1. V_O near the SiO2/Si(111) interface, distance to interface 1 = 0.6 Å, in a-SiO2, Si coordination number 2: HISS (remark: one site in one model; one charge is only metastable; the same calculation in HSE06 missed its lab check) Fermi energy relative to the Si VBM at which charge states +2 and +1 are equally stable -0.19 eV, Fermi energy relative to the Si VBM at which charge states +2 and 0 are equally stable -0.40 eV, Fermi energy relative to the Si VBM at which charge states +1 and 0 are equally stable -0.60 eV
2. alpha-quartz SiO2 [P3221], interstitial Ir, charge +2, spin 1/2, about C1 symmetry, nucleus: O with 2 Si at 1.68 to 1.70 Å and 1 Ir at 2.19 Å, 2.19 Å from the atom with the most spin: r2SCAN on HSE06 geometries (remark: in a test radical the isotropic part was over 25% off the all-electron value) ¹⁷O Fermi contact term -2.31 MHz, uniaxial hyperfine constant b of the oxygen-17 nucleus (A∥ = a + 2b) -0.82 MHz
3. hexagonal WC [P-6m2], interstitial In (In(i)): RPBE on r2SCAN geometries (remark: not checked against measurements; it pushes an atom of C off its site) solution energy of In relative to bulk In 14.35 eV
4. parallel bilayer of GaSe-type AlSe on GaSe in AbbA BccB stacking, bottom-up stacking notation, uppercase anions, strained into a commensurate 1×1 cell: HSE06-D3(BJ) on r2SCAN+rVV10 geometries (remark: not checked against measurements) ΔV (top vacuum − bottom vacuum) 17.2 mV
5. amorphous Si3N4 slab bearing 4.3 NH2 and 4.3 NH per square nanometer of surface, etch step (*N)2(*NH)Si(OH) + H2O(g) + H2O(g) → (*N)(*NH)Si(OH)2 + *NH + H2O(g) (H2O breaking the Si-N back bond (to *N), with a second H2O as the proton's relay), fourfold-coordinated Si, initially 1.64 Å from O and 1.71/1.79/1.86 Å from its N neighbors, 1.86 Å bond dissociates, 1.16 nm² simulation cell: r2SCAN+rVV10 (remark: not checked against measurements; its edge-sharing tetrahedra may be unusually reactive; one patch of a glass that a learned potential made; one site of one small amorphous model; the surface is metastable, as it has a lower form) reaction energy ΔE_r (free reactants → free products) -1.88 eV
6. sapphire (Al2O3), H–Zn complex (H(i)–Zn(Al)), ground-state configuration in each charge state: r²SCAN (remark: the supercell may bias an open shell's anisotropy; not checked against measurements) slope of defect formation energy vs. (001) biaxial tensile strain, charge state +2, Fermi level at VBM -139 meV/%, lowest slope of formation energy vs. tensile strain among defect orientations, uniaxial stress along [100], charge +2, Fermi level at the valence band maximum -71 meV/%, maximum strain derivative of the defect formation energy over orientations, uniaxial tension along [100], charge state +2, Fermi level at the VBM -38 meV/%
7. CCHCHCCHC* dissociation into CCHCHC* and CHC* on Rh(111) with 4.0 preadsorbed CO per nm², supercell area of 1.01 nm²: harmonic transition-state theory on r2SCAN+rVV10//rev-vdW-DF2 (remark: the same calculation in rev-vdW-DF2 missed its lab check on clean surfaces' barriers; the slab's lower magnetic state isn't used) base-10 logarithm of the forward reaction rate constant in s⁻¹ at 200 °C -1.1, base-10 logarithm of the forward reaction rate constant in s⁻¹ at 300 °C 1.5, base-10 logarithm of the forward reaction rate constant in s⁻¹ at 400 °C 3.4, lg(k_rev/s⁻¹) at 300 °C, site-normalised, unit coverages 2.1
8. dissociation of adsorbed SiH2I2 into adsorbed SiH2I and I on Mo-covered, Si-terminated tetragonal MoSi2(112) (19.4 Mo nm⁻²), supercell area of 1.24 nm²: r2SCAN+rVV10//rev-vdW-DF2 (remark: the same calculation in rev-vdW-DF2 missed its lab check on clean surfaces' barriers; the path may rise further; only an estimate, as no saddle converged; a reactant or product has no intact minimum; further bonds break past the saddle) E_a,app (from the gas-phase reactant) -1.65 eV
9. clean (11-20)-oriented GaN surface, reaction PH3(g) → PH2* + H* (dissociative adsorption; PH2 goes to the Ga atom and H to the N atom) at two bonded surface atoms (bare Ga and bare N), cell area 1.14 nm²: transition-state theory on r2SCAN+rVV10 (remark: this method missed its lab check on barriers) log10 of the reaction rate per free site (s⁻¹) from the gas phase at 1 Torr and 700 °C 2.1, log10 of the reaction rate per free site (s⁻¹) from the gas phase at 1 Torr and 900 °C 2.3, log10 of the reaction rate per free site (s⁻¹) from the gas phase at 1 Torr and 1100 °C 2.5, lg(k/s⁻¹) for passage over the barrier from the adsorbed state at 700 °C 7.5, lg(k/s⁻¹) for passage over the barrier from the adsorbed state at 900 °C 8.5, lg(k/s⁻¹) for passage over the barrier from the adsorbed state at 1100 °C 9.2
10. the reaction MoO2I2* → MoO2I* + I* on Mo(110) precovered with 10.7 CO per nm², 1.12 nm² cell: rev-vdW-DF2 (remark: this method missed its lab check on clean surfaces' barriers; the layer rearranges into a higher form than its reference, and a lower one may exist; the barrier may be too high, as the path starts above the reactants' lowest state; the saddle has no imaginary mode on a rigid slab) E_a from the adsorbed reactant 1.37 eV
11. near-interface Si vacancy in Si3N4/Si(001), in Si, d = 2.5 Å from interface 1, site CN = 4 (Si), E_F − E_V(Si) = 0, referenced to Si: r²SCAN (remark: one site in one model; includes a wider rearrangement of the stack; its rebonding leaves an atom further out short of a bond; not converged with the cell's size; not checked against measurements) E^f (q = 0) 3.01 eV, E^f (q = -2) 4.14 eV
12. HI* on RuAl(100) (Al-terminated) with 5.6 I per nm² pre-adsorbed, supercell area of 1.07 nm²: RPBE//rev-vdW-DF2 (remark: the same calculation in rev-vdW-DF2 missed its lab check on clean surfaces; an adsorbed state may be short-lived) adsorption energy E_ads (negative = bound) 0.25 eV
13. sphalerite-structure GaN:(Mg,Ta) with 16.7 at.% Mg and 8.33 at.% Ta relative to all cations, σ = 0, single SQS configuration, Ga36Mg8Ta4N48: LDA (remark: not checked against measurements) energy relative to the wurtzite-type (B4) structure 76.0 meV per formula unit
14. a single Ru adatom at a B step (with a triangular microfacet), with Sn in every third site of its edge, of Ru(0001): transition-state theory on RPBE with PBEsol's prefactor (remark: the same calculation in r2SCAN+rVV10 missed its lab check on barriers; functionals disagree on its spin; the added element's arrangement is assumed) ledge-diffusion hop rate per path along the step bottom at 25 °C 1.8e-05 s⁻¹, ledge-diffusion hop rate per path along the step bottom at 100 °C 0.047 s⁻¹, ledge-diffusion hop rate per path along the step bottom at 250 °C 370 s⁻¹, ledge-diffusion hop rate per path along the step bottom at 400 °C 55000 s⁻¹
15. layered hexagonal ZnO alloyed with Li and Al (25% and 25% of the cation sublattice, respectively), flat layers imposed, σ = 0, single SQS configuration, Zn24Li12Al12O48: r2SCAN+rVV10 cell volume normalized per cation site 20.74 Å^3, axial ratio c/a 1.244
16. gas-phase ion-pair formation e⁻ + BMe3(NHMe2) → BMe2(NHMe2)⁺ + CH3⁻ + e⁻: PBE0-D3(BJ)//ωB97X-D3(BJ) (remark: not checked against measurements) thermochemical onset at 0 K 8.31 eV
17. clean MgO(100) surface, C atom (bonded to 3 F and C; C-F 1.33 to 1.37 Å, C-C 1.53 Å) of intact adsorbed hexafluoroacetylacetone (enol), areal coverage of 0.71 per square nanometer: r2SCAN on r2SCAN+rVV10 geometries (remark: at best metastable, as a reacted form is lower; a bond of the surface opens; less sure, as electrons probably drifted into a level that the hole pulls down) final-state Bader charge of C, including the core-hole charge 0.86 e, Bader electrons gained by the adsorbate upon core-hole creation (overestimates the charge transfer) 0.14
18. a-InZnO (In:Zn = 1:1), O atom (bonded to 3 In at 2.02 to 2.32 Å), pristine, quenched model 5: LAK on r2SCAN geometries (remark: such values missed their lab check; a learned potential made the glass) ¹⁷O quadrupolar coupling constant C_Q 5.51 MHz
19. hydroxylated (-111) surface of monoclinic HfO2 with 2.3 terminal and 2.3 bridging OH groups per nm², F atom (bonded to Hf of the surface) of reacted ClF3 (split into ClF2 (on Hf) and F (on Hf)), areal coverage of 0.76 per square nanometer: HSE06 ΔSCF on r2SCAN+rVV10 geometries (remark: not checked against measurements; other products may be lower) F 1s BE shift from the 3-atom average of F bonded to Cl in gas-phase ClF3 -4.34 eV
20. hydroxylated hexagonal La2O3(0001) surface with 10.0 OH/nm², band of the Hf-O stretch of OH bonded to Hf and two La (mixed with the skeletal bend at La bonded to eight O; one mode per cell) at the reacting site before the step O-HfCl3* + H2O → O-HfCl2(OH)* + HCl (earlier: HfCl4 binds at O-H and loses Cl as HCl), 1.2 nm² surface cell: GGA-PBEsol (remark: not checked against measurements; one of several forms of this termination; rough, from few k-points) in-plane infrared intensity I_x + I_y per cell 120 km/mol
21. gaseous TiCp2Me2, name: bis(cyclopentadienyl)dimethyltitanium: G0W0@ωB97X-D3(BJ)//ωB97X-D3(BJ) (remark: not checked against measurements) vertical ionization energy from occupied level 1 (counted from the HOMO, degenerate levels as one) 8.3 eV, vertical ionization energy from occupied level 2 (counted from the HOMO, degenerate levels as one) 8.8 eV, vertical ionization energy from occupied level 3 (counted from the HOMO, degenerate levels as one) 9.4 eV, vertical ionization energy from occupied level 4 (counted from the HOMO, degenerate levels as one) 12.5 eV, vertical ionization energy from occupied level 5 (counted from the HOMO, degenerate levels as one) 13.0 eV, vertical ionization energy from occupied level 6 (counted from the HOMO, degenerate levels as one) 13.2 eV
22. anatase TiO2 (I41/amd) with F on 1.56% of the O sites (9.1×10²⁰ cm⁻³), periodic array of neutral dopants, at the undoped r2SCAN lattice, no spin-orbit coupling: TASK on r2SCAN geometries (remark: not checked against measurements) Fermi energy measured from the bottom of the conduction band in the dopant-free host with as many added electrons and a uniform neutralizing background 0.303 eV
23. a-InZnO (In:Zn = 2:1), O atom (bonded to 1 In and 3 Zn at 1.92 to 2.18 Å), pristine, quenched model 4: r2SCAN with semicore states (remark: such values missed their lab check; a learned potential made the glass; the sign means little, as η is near 1) ¹⁷O quadrupolar coupling constant C_Q -2.39 MHz
24. Co(CO)3(NO)* → Co(CO)3* + NO* on the Co/Si-terminated CoSi(100) surface with 20.5 preadsorbed Co atoms/nm², supercell area of 1.17 nm²: rev-vdW-DF2 (remark: this method missed its lab check on clean surfaces' barriers) E_a,app (from the gas-phase reactant) -3.54 eV
25. pristine ZrN(100), ordered monolayer of the thiol C6H6S (R-SH → RS* + ½ H2, R = phenyl), packing density 3.18 molecules/nm², 1 per supercell: optB88-vdW on rev-vdW-DF2 geometries (remark: not checked against measurements; noisy by about 0.05 eV) bare-surface work function Φ_0 2.70 eV
26. (2×1)-reconstructed Si0.5Ge0.5(100) surface with each dimer atom terminated by one fluorine atom, etch step F2(g) → F (on a further Si and a further Ge) + F (on a further Si), with the surface's Si-Ge parted (the first reaction of F2 near the Si-Ge dimer bond of (*GeF)(*Si)2SiF), near the site: one Ge that starts bonded to F at 1.75, Si at 2.40, Si at 2.47 and Ge at 2.44 Å, 1.22 nm² cell: HSE06-D3(BJ)//r2SCAN+rVV10 (remark: r2SCAN+rVV10 missed its lab check on barriers; another bond may react more easily; one random arrangement of the alloy) E_a (from the adsorbed state) 0.14 eV, TS energy relative to isolated reactants 0.16 eV, reverse activation barrier 5.48 eV, largest energy rise from any state to a later one on the reaction profile (overall barrier) 0.16 eV
27. zinc-blende GaAs [F-43m], Sn on Ga's site next to Zn on Ga's site, charge 0, atom: Sn with 4 As at 2.58 to 2.61 Å, part of the defect: r²SCAN Sn Bader charge q (ground state) 0.81 e
28. Si, Te–Sb complex (Te(Si)–Sb(Si)), charge 0, spin 1/2, about C3v symmetry, nucleus: Si with 4 Si at 2.34 to 2.36 Å, 5.75 Å from the atom with the most spin, mean of 3 alike: r2SCAN on HSE06 geometries (remark: the cell is far too small for this state; the isotropic part lacks core polarization) isotropic ²⁹Si hyperfine parameter A_iso -20.8 MHz, b(²⁹Si) (A∥ = a + 2b) -0.36 MHz
29. InAlP2 (P-4m2) with Mg on 3.12% of the In sites (3.4×10²⁰ cm⁻³), ordered alloy, periodic array of neutral dopants, at the undoped r2SCAN lattice, no spin-orbit coupling: TASK on r2SCAN geometries (remark: the same calculation in HSE06 missed its lab check) optical effective mass of the undoped host at the same hole concentration in the rigid-band approximation 0.580 m0, unscreened intraband plasma energy ħω_p of the dopant-free host with the Fermi level rigidly shifted to the same hole density 0.899 eV
30. the aqueous oxidation of the Si-H bond of Si-H on the dimer of a nine-atom cage cut from Si(100) and capped with H (a cluster model of silicon) by H2SO5, 3 further explicit waters, etchant at 1 mol/L, its parts already together, one-step oxidation: PBE0-D3(BJ)/SMD//B3LYP-D4 (remark: this method missed its lab check; the change with temperature is unreliable; B3LYP-D4 and ωB97M-V disagree, so the saddle may be misplaced) per-bond log10 TST rate (rate in s⁻¹) for 1 M preassociated etchant at T = 80 °C -3.5, per-bond log10 TST rate (rate in s⁻¹) for 1 M preassociated etchant at T = 130 °C -2.5
31. a-InGaO (In:Ga = 1:2), hydroxyl's O at interstitial H (charge +1): r2SCAN with half a core hole (remark: such values missed their lab check; a learned potential made the glass; some sites aren't minima in HSE06; some sites include a lasting rearrangement of the glass) onset energy E_onset of the O K absorption edge at 0.25 Mb (average of 32 site values, 1 eV broadening, calibrated against the measured ZnO peak) 533.87 eV, minimum O K-edge absorption onset over 32 sites (cross-section threshold 0.25 Mb, 1 eV broadening, calibrated to the measured ZnO peak) 532.96 eV, highest O K-edge XAS onset energy among 32 sites (at a cross section of 0.25 Mb, broadened by 1 eV, aligned to the experimental ZnO peak) 534.88 eV, 1σ width of the distribution of O K-edge absorption onset energies over 32 sites 0.58 eV, O K-edge onset for O bonded to 2 Ga (σ = 0.25 Mb, 1 eV broadening, calibrated to expt. ZnO peak, avg. of 7 sites) 534.58 eV, O K-edge absorption onset averaged over the 7 sites bonded to 2 In and 1 Ga (0.25 Mb threshold, 1 eV broadening, calibrated to the measured ZnO peak) 533.50 eV
32. reaction Ir(EtCp)(cod)* + H* → Ir(cod)* + EtCpH* on Ir(211) precovered with 5.5 H per nm², 1.82 nm² cell, EtCpH: 1-ethylcyclopentadiene, cod: 1,5-cyclooctadiene: RPBE//rev-vdW-DF2 (remark: the barrier may be far too high, as the path may not begin at the reactant's lowest pose; the clean surface's value is doubtful; the barrier may be too low, as DFT didn't follow the whole path; the clean surface was searched harder than the layer; only an estimate, as no saddle converged; the clean surface's cell may differ in width) transition-state destabilization relative to the clean surface, both energies referenced to the gas (positive = less stable) 1.73 eV